Computed values

baddeleyite-type hafnium oxide, Zr_Hf-Ta_Hf associate, charge -1, spin 1, about C1 symmetry, nucleus: Hf with 7 O at 2.04 to 2.26 Å, 3.4 Å from the atom with the most spin
functional: PBEsol on HSE06 geometries
site spin magnetisation (Voronoi-cell integration): 0.028 electrons

beta-Si3N4 [P63/m], Nb on Si's site, charge -1, spin 1, about Cs symmetry, nucleus: Si with 4 N at 1.67 to 1.78 Å, 2.84 Å from the atom with the most spin
functional: PBEsol on HSE06 geometries
site spin magnetisation (Voronoi-cell integration): 0.030 electrons